Calculated properties

hexagonal Sc₃CoAl₃Ga₂ intermetallic (space group P6̄2m, no. 189) | DFT (PBEsol) (remark: without LO-TO splitting) | highest phonon wavenumber at q = 0 (without LO–TO splitting) 380 1/cm
cubic CrCo₂In intermetallic (space group Fm3̄m, no. 225) | SevenNet-l3i5 (machine-learned potential) | lowest ω_opt(Γ) (< 0 if imaginary) -64.82 1/cm
cubic barium titanium niobium oxide Ba₂TiNbO₆ (space group Fm3̄m, no. 225), 6 GPa | hybrid DFT (HSE06) | calculated electronic band gap 0.00 eV
trigonal ordered Cd₀.₅Hg₀.₅Se (space group P3m1, no. 156) | MN12-SX | calculated electronic band gap 0.48 eV